* CH3O* adlayer on hexagonal MoSi2(10-11) (Si termination), 1.07 nm² cell: rev-vdW-DF2 (remark: the surface itself rearranges) Φ(θ = 5.6 nm⁻²) 3.47 eV, Δq_Bader per adsorbate (mean, negative for electron gain) at 5.6 nm⁻² -0.83 e, Φ(θ = 6.6 nm⁻²) 3.06 eV, Δq_Bader per adsorbate (mean, negative for electron gain) at 6.6 nm⁻² -0.84 e, Φ(θ = 8.4 nm⁻²) 3.01 eV, Δq_Bader per adsorbate (mean, negative for electron gain) at 8.4 nm⁻² -0.83 e
* ZrN (space group Fm-3m), freestanding 0.44-nm-diameter nanowire oriented along the [111] direction, 10 atoms per repeat, as Zr5N5: PBEsol on rescaled r2SCAN geometries (remark: this method missed its lab check on elements' work functions; counted from a Fermi level inside its gap) electron work function 3.02 eV